DFT results

Compound	Space group	System	Method	Remark	Result
individual Hf atom on a free-standing 1H-MoS2 membrane with a single-atom Mo vacancy	-	-	r2SCAN+rVV10	this method missed its lab check	binding energy at the most stable site, relative to the free atom (positive = bound) 14.61 eV; energy change on moving one Hf atom from the bulk to its most stable site -7.92 eV; energy at the most stable site relative to an adatom on the pristine sheet -11.81 eV
single Cs adatom on a free-standing pristine 1T-PtSe2 monolayer	-	-	HSE06+rVV10 on r2SCAN+rVV10 geometries	the same calculation in r2SCAN+rVV10 missed its lab check	binding energy at the most stable site, relative to the free atom (positive = bound) 2.14 eV
one Fe atom on a freestanding ML h-BN membrane with a tetra-vacancy (N site and its three nearest-neighbour sites empty)	-	-	rev-vdW-DF2 on r2SCAN+rVV10 geometries	the same calculation in r2SCAN+rVV10 missed its lab check	binding energy at the most stable site, relative to the free atom (positive = bound) 6.82 eV; relative energy of the permeation transition state (reference: isolated atom) -6.79 eV; energy at the most stable site relative to an adatom on the pristine sheet -6.53 eV; transition-state energy for passing through the sheet, relative to an adatom on the pristine sheet -6.50 eV
W adatom on free-standing O-doped 1H-MoS2 monolayer (one upper-face S replaced by O)	-	-	r2SCAN+rVV10	this method missed its lab check; the atom pulls one of the sheet's from its place; a lower state that displaces an atom of the sheet isn't counted	binding energy at the most stable site, relative to the free atom (positive = bound) 4.29 eV; energy change on moving one W atom from the bulk to its most stable site 4.07 eV; energy at the most stable site relative to an adatom on the pristine sheet -2.36 eV
cubic Cu	Fm-3m	pair of substitutional sulfur atoms on the Cu sublattice, 108-site cell, d_pair = 3.58 Å, site-to-site distance 3.57 Å, 4 host neighbors in common	r²SCAN	this method missed its lab check on indium's pairs in Cu and Ag; the interaction reaches far, so further shells and periodic images may matter	pair binding energy (positive when binding is favorable) 0.146 eV
one Nb atom on free-standing pristine hexagonal bilayer SiO2	-	-	RPBE on r2SCAN+rVV10 geometries	the same calculation in r2SCAN+rVV10 missed its lab check	binding energy at the most stable site, relative to the free atom (positive = bound) 0.74 eV; relative energy of the permeation transition state (reference: isolated atom) 1.12 eV
single Au atom on freestanding 1H-MoSe2 monolayer with two adjacent Se column vacancies (four Se atoms missing)	-	-	rev-vdW-DF2 on r2SCAN+rVV10 geometries	the same calculation in r2SCAN+rVV10 missed its lab check	binding energy at the most stable site, relative to the free atom (positive = bound) 3.01 eV; relative energy of the permeation transition state (reference: isolated atom) -0.93 eV; energy at the most stable site relative to an adatom on the pristine sheet -2.07 eV; transition-state energy for passing through the sheet, relative to an adatom on the pristine sheet 0.01 eV
Ag adatom on freestanding N-doped divacancy graphene with 4 N atoms substituted at the vacancy edge	-	-	r2SCAN+rVV10	this method missed its lab check	binding energy at the most stable site, relative to the free atom (positive = bound) 2.53 eV; relative energy of the permeation transition state (reference: isolated atom) -2.29 eV; energy change on moving one Ag atom from the bulk to its most stable site 0.64 eV; E_TS for penetration vs. bulk Ag 0.88 eV; energy at the most stable site relative to an adatom on the pristine sheet -2.25 eV; transition-state energy for passing through the sheet, relative to an adatom on the pristine sheet -2.01 eV
isolated Pb atom on defective free-standing ML 1H-TaS2 (one V_S, upper S sublayer)	-	-	RPBE on rev-vdW-DF2 geometries	the same calculation in r2SCAN+rVV10 missed its lab check	binding energy at the most stable site, relative to the free atom (positive = bound) 2.77 eV; relative energy of the permeation transition state (reference: isolated atom) 3.14 eV; energy at the most stable site relative to an adatom on the pristine sheet 0.23 eV; transition-state energy for passing through the sheet, relative to an adatom on the pristine sheet 6.13 eV
isolated Ga atom on suspended graphene with a 555-777 reconstructed double vacancy	-	-	HSE06+rVV10 on r2SCAN+rVV10 geometries	the same calculation in r2SCAN+rVV10 missed its lab check	binding energy at the most stable site, relative to the free atom (positive = bound) 2.60 eV; relative energy of the permeation transition state (reference: isolated atom) 2.87 eV; energy at the most stable site relative to an adatom on the pristine sheet -1.60 eV; transition-state energy for passing through the sheet, relative to an adatom on the pristine sheet 3.87 eV
Ti adatom on free-standing single-layer 1H-MoS2 under 4% biaxial tensile strain, with one S vacancy in the top face and one in the bottom face as close as possible	-	-	RPBE on r2SCAN+rVV10 geometries	the same calculation in r2SCAN+rVV10 missed its lab check	binding energy at the most stable site, relative to the free atom (positive = bound) 5.00 eV; relative energy of the permeation transition state (reference: isolated atom) -2.91 eV; energy at the most stable site relative to an adatom on the pristine sheet -2.72 eV; transition-state energy for passing through the sheet, relative to an adatom on the pristine sheet -0.63 eV
one Cu atom on free-standing pristine graphene, at 6% biaxial tension	-	-	RPBE on r2SCAN+rVV10 geometries	the same calculation in r2SCAN+rVV10 missed its lab check	binding energy at the most stable site, relative to the free atom (positive = bound) 0.15 eV; relative energy of the permeation transition state (reference: isolated atom) 5.02 eV
one Ga atom on free-standing monolayer 1H-WSe2 with one Se vacancy in the upper face	-	-	r2SCAN+rVV10	this method missed its lab check	binding energy at the most stable site, relative to the free atom (positive = bound) 2.35 eV; relative energy of the permeation transition state (reference: isolated atom) 1.70 eV; energy change on moving one Ga atom from the bulk to its most stable site 0.69 eV; E_TS for penetration vs. bulk Ga 4.73 eV; energy at the most stable site relative to an adatom on the pristine sheet -1.49 eV; transition-state energy for passing through the sheet, relative to an adatom on the pristine sheet 2.55 eV
one Na atom on free-standing monolayer 1H-WS2 with two S vacancies, one in each face and as close as they can be	-	-	HSE06+rVV10 on r2SCAN+rVV10 geometries	the same calculation in r2SCAN+rVV10 missed its lab check	binding energy at the most stable site, relative to the free atom (positive = bound) 2.18 eV; relative energy of the permeation transition state (reference: isolated atom) 5.13 eV; energy at the most stable site relative to an adatom on the pristine sheet -1.22 eV; transition-state energy for passing through the sheet, relative to an adatom on the pristine sheet 6.09 eV
single In atom on freestanding 1T-TiS2 monolayer with one S vacancy in the top S layer	-	-	RPBE on r2SCAN+rVV10 geometries	the same calculation in r2SCAN+rVV10 missed its lab check	binding energy at the most stable site, relative to the free atom (positive = bound) 2.32 eV; relative energy of the permeation transition state (reference: isolated atom) 0.57 eV; energy at the most stable site relative to an adatom on the pristine sheet 0.06 eV; transition-state energy for passing through the sheet, relative to an adatom on the pristine sheet 2.95 eV
single Ta adatom on a free-standing pristine 1H-MoTe2 monolayer	-	-	RPBE on r2SCAN+rVV10 geometries	the same calculation in r2SCAN+rVV10 missed its lab check	binding energy at the most stable site, relative to the free atom (positive = bound) 5.27 eV
cubic Al	Fm-3m	Si_Al + O_i defect complex, 108-site cell, d_pair = 4.41 Å, 1 host neighbor in common, CN(O–Al) = 4	PBEsol on rescaled r2SCAN geometries	not checked against measurements; takes r2SCAN's k-mesh correction, which is too large for this functional	pair binding energy (positive when binding is favorable) -0.001 eV
lone tungsten (W) atom on free-standing pristine monolayer h-BN, lattice stretched 2% in both in-plane directions	-	-	RPBE on r2SCAN+rVV10 geometries	the same calculation in r2SCAN+rVV10 missed its lab check	binding energy at the most stable site, relative to the free atom (positive = bound) -0.09 eV
one Rh atom on free-standing monolayer 1H-MoTe2 with one Mo vacancy	-	-	RPBE on r2SCAN+rVV10 geometries	the same calculation in r2SCAN+rVV10 missed its lab check	binding energy at the most stable site, relative to the free atom (positive = bound) 7.45 eV; relative energy of the permeation transition state (reference: isolated atom) -3.58 eV; energy at the most stable site relative to an adatom on the pristine sheet -4.94 eV; transition-state energy for passing through the sheet, relative to an adatom on the pristine sheet -1.07 eV
single Mn atom on freestanding 1T-HfSe2 monolayer with one Se vacancy in the top Se layer	-	-	RPBE on r2SCAN+rVV10 geometries	the same calculation in r2SCAN+rVV10 missed its lab check	binding energy at the most stable site, relative to the free atom (positive = bound) 2.00 eV; relative energy of the permeation transition state (reference: isolated atom) -0.60 eV; energy at the most stable site relative to an adatom on the pristine sheet -0.18 eV; transition-state energy for passing through the sheet, relative to an adatom on the pristine sheet 1.21 eV
isolated Au atom on defective free-standing ML 1H-WS2 (one V_S, upper S sublayer)	-	-	r2SCAN+rVV10	this method missed its lab check	binding energy at the most stable site, relative to the free atom (positive = bound) 2.97 eV; relative energy of the permeation transition state (reference: isolated atom) 3.67 eV; energy change on moving one Au atom from the bulk to its most stable site 0.84 eV; E_TS for penetration vs. bulk Au 7.49 eV; energy at the most stable site relative to an adatom on the pristine sheet -2.01 eV; transition-state energy for passing through the sheet, relative to an adatom on the pristine sheet 4.64 eV
single Al atom on freestanding graphene with a H-terminated four-atom hole (one C and its three neighbours), one H on each of 6 rim atoms	-	-	rev-vdW-DF2 on r2SCAN+rVV10 geometries	the same calculation in r2SCAN+rVV10 missed its lab check	binding energy at the most stable site, relative to the free atom (positive = bound) 2.05 eV; relative energy of the permeation transition state (reference: isolated atom) -0.72 eV; energy at the most stable site relative to an adatom on the pristine sheet -0.91 eV; transition-state energy for passing through the sheet, relative to an adatom on the pristine sheet 0.43 eV
one K atom on free-standing monolayer h-BN with a single N vacancy	-	-	r2SCAN+rVV10	this method missed its lab check	binding energy at the most stable site, relative to the free atom (positive = bound) 1.19 eV; relative energy of the permeation transition state (reference: isolated atom) 6.48 eV; energy change on moving one K atom from the bulk to its most stable site -0.27 eV; E_TS for penetration vs. bulk K 7.40 eV; energy at the most stable site relative to an adatom on the pristine sheet -0.99 eV; transition-state energy for passing through the sheet, relative to an adatom on the pristine sheet 6.67 eV
Sn adatom on free-standing O-doped 1H-MoS2 monolayer (one upper-face S replaced by O)	-	-	r2SCAN+rVV10	this method missed its lab check	binding energy at the most stable site, relative to the free atom (positive = bound) 1.37 eV; relative energy of the permeation transition state (reference: isolated atom) 4.57 eV; energy change on moving one Sn atom from the bulk to its most stable site 2.02 eV; E_TS for penetration vs. bulk Sn 7.96 eV; energy at the most stable site relative to an adatom on the pristine sheet -0.18 eV; transition-state energy for passing through the sheet, relative to an adatom on the pristine sheet 5.75 eV